Simulation summary

| Formula | Symmetry | System | Method | Remark | Result |
|---|---|---|---|---|---|
| Sc2ZrO | P63/mmc | - | TM | doubtful: it includes the strain energy of another functional's geometry | formation energy from the elements -1.5 eV/atom |
| VPdPt | Pmmm, orthorhombic | 1:1 superlattice | r2SCAN meta-GGA | - | mean Pd–neighbor distance (12 nearest neighbors) 2.721 Å |